- K3Mn2F7 (I4/mmm): r2SCAN+U B0 55 GPa
- CsAlO2 (Fd-3m): DFT-r2SCAN shear modulus 52.9 GPa, Young's modulus of elasticity 135 GPa, Poisson's ratio 0.28, density 4.75 g/cm^3, modulus of hydrostatic compression 102 GPa, universal anisotropic index 1.8
- Co5Ga (C2/m): DFT-r2SCAN elastic stiffness C46 0.1 GPa
- W8Mo (I4/mmm): DFT-r2SCAN minimum W–Mo interatomic distance 2.74 angstrom, shortest W–W distance 2.74 angstrom